First-principles data

GaInN8Y6 in C2/m
functional: DFT-LDA
calculated band gap: 0.72 eV